First-principles data

| Compound | Symmetry | System | Functional | Calculated bandgap [eV] |
|---|---|---|---|---|
| CdMoF6 | R-3 | - | r2SCAN | 0.58 |
| Na2P2Th | P-3m1 | under uniaxial strain of +1.5% in the [0001] direction | HSE06 | 1.96 |